CoCuNi in Imm2, (110) face, 10.1-Å-thick slab / DFT-PBEsol / magnetic moment per atom: 0.77 Bohr magnetons per atom